Calculated properties

MgFeIr2 (space group Fm-3m), neutral Fe vacancy (V_Fe), 32-atom simulation cell / PBEsol+DMFT / largest local d moment surviving at long times in the paramagnet 2.838 Bohr magnetons / largest unscreened (instantaneous) d-shell local moment 3.006 Bohr magnetons
K2PtSb2 (space group Cmcm), (100)-oriented surface, 13.8 Å thick film / LDA / electron affinity 2.2 eV
Mo4Cr3 (space group I4/mmm), (100)-oriented surface, 7.5 Å thick film / HISS (remark: doubtful: it includes the strain energy of another functional's geometry) / surface formation energy 3.8 J/m2
K4HgP2 (space group R-3m), (11-20)-oriented surface, 11.2 Å thick film / r2SCAN / VBM depth below vacuum 2.7 eV
Zr2PdNiCu2In2 (space group P-4m2), Ag substituting for Ni, 1 in 4 / HISS / electronic density of states near the Fermi level (within about 0.4 eV) 0.247 states/eV per atom
W2MoGe2Si4 (space group I4mm) / PBEsol (remark: without LO-TO splitting) / top zone-centre optical mode 418 cm^-1
La3ScO (space group Pm-3m), neutral H interstitial (H_i), 35-atom supercell, referenced to the pure elements / HSE06 (remark: doubtful: it includes the strain energy of another functional's geometry) / defect formation energy -0.7 eV
Ta2MoCrN4 (space group P-6m2), (11-20)-oriented surface, 4.2 Å thick film / HSE12s (remark: doubtful: this k-mesh is coarse for a metal) / E_vac − EF 3.7 eV
LuWO4Cl (space group P-1), neutral Lu vacancy (V_Lu), 42-atom simulation cell / PBEsol / largest host-atom relaxation distance 1.522 Å
BaRh3Ge2 (space group P6/mmm), Sr substitutional on Ba (Sr_Ba), on 1 of 6 sublattice sites / vdW-DF3-opt1 (remark: doubtful: it includes the strain energy of another functional's geometry) / substitution energy -0.2 eV
PtS (space group P42/m), Hf substituting for Pt (site 1 of 3), 1 in 16 / HSE06 / calculated largest Eg near the Fermi energy 0.880 eV / calculated energy of the lowest unoccupied state relative to the highest occupied state 0.000 eV; vs experiment: undoped PtS (P42/mmc): band gap 0.64 eV (thermal gap)
RbSbTe2 (space group R3m), neutral F interstitial (F_i), 28-atom supercell, referenced to the pure elements / PBEsol / defect formation energy -2.8 eV